At the r2SCAN+rVV10 on r2SCAN geometries level, the recoil ejection of HfF from the surface of (001)-oriented fluorinated monoclinic HfO2 with 7.6 bridging F per nm², then modified by 0.9 exchanges per nm² of O for 2 F (kick away from the surface along its normal, on HfF as a whole incl. bridging ligands, 5 Hf-O, 1 Hf-F and 1 F-Hf anchoring bonds, Hf 2.23 Å below the topmost atom, 1.06 nm² cell, 0 K) (remark: not checked against measurements) shows a rigid separation energy of neutral HfF from the surface (no atoms relaxed) of 22.20 eV. According to ωB97M-V/C-PCM//B3LYP-D4, the aqueous cleavage of the B-O bond of B(OH)2-OSi(OH)3 (a cluster model of borosilicate glass) by HF2⁻ (6 further explicit waters, etchant at 1 mol/L, associative path) (remark: this method missed its lab check; the change with temperature is unreliable) has a decadic logarithm of the Eyring–Polanyi rate per bond in s⁻¹ at 80 °C with etchant at 1 mol dm⁻³ of 5.7.